DFT results

PET-OMat-S (machine-learned potential) predicts that AlCuNi$_{2}$ (P4/mmm) (remark: without LO-TO splitting) has a highest optical phonon frequency at Γ of 320 cm⁻¹.